Relaxed structures from a DFT study of the gas-phase protolysis Sb(N(CH3)2)3 + N2H4 → Sb(N(CH3)2)2(NH2NH) + HN(CH3)2

They can include metastable forms and fragments. Learned potentials proposed many of the starting structures.

A free molecule (4 C, 15 H, 4 N and 1 Sb atoms, singlet), relaxed in ωB97X-D3(BJ):
24
pbc="F F F"
Sb 0.189 -0.109 1.234
C -1.316 0.812 -1.212
H -2.328 0.357 -1.258
H -0.595 0.103 -1.647
H -1.332 1.711 -1.857
N -0.921 1.151 0.136
C -1.798 2.092 0.798
H -2.849 1.741 0.843
H -1.462 2.27 1.832
H -1.799 3.069 0.277
C 2.239 0.881 -0.671
H 2.727 0.716 -1.649
H 1.498 1.685 -0.794
H 3.024 1.236 0.031
N 1.583 -0.338 -0.231
C 2.532 -1.418 -0.004
H 3.326 -1.158 0.728
H 2.01 -2.316 0.36
H 3.037 -1.685 -0.951
N -0.603 -1.902 0.728
H -0.596 -2.103 -0.268
N -1.886 -2.051 1.328
H -2.055 -3.03 1.527
H -2.627 -1.713 0.722

The products' complex (6 C, 22 H, 5 N and 1 Sb atoms, singlet), relaxed in ωB97X-D3(BJ):
34
pbc="F F F"
Sb -0.616 0.577 -0.057
C -3.554 -0.079 0.027
H -3.987 -0.514 -0.898
H -3.509 1.015 -0.111
H -4.274 -0.275 0.846
N -2.241 -0.605 0.327
C -2.2 -2.047 0.409
H -1.169 -2.391 0.574
H -2.824 -2.428 1.242
H -2.568 -2.532 -0.52
C 0.166 -1.589 -1.953
H -0.154 -2.64 -1.796
H 1.007 -1.607 -2.676
H -0.674 -1.064 -2.438
N 0.528 -0.935 -0.721
C 1.602 -1.553 0.009
H 1.379 -2.61 0.269
H 1.781 -1.007 0.947
H 2.547 -1.562 -0.575
C 2.3 1.773 -1.517
H 1.561 2.248 -2.183
H 2.38 0.715 -1.805
H 3.275 2.271 -1.677
N 1.827 1.863 -0.143
C 1.737 3.228 0.353
H 1.453 3.222 1.416
H 0.952 3.766 -0.205
H 2.681 3.797 0.249
N 0.113 0.492 1.859
H 2.387 1.29 0.476
H 0.132 1.413 2.279
N -0.524 -0.388 2.784
H -0.033 -1.275 2.742
H -1.477 -0.568 2.469
